First-principles data

Within DFT-r2SCAN, the neodymium copper magnesium selenide NdCuMgSe3 (No. 11) is found to have an atomic volume of 22 Å³ per atom.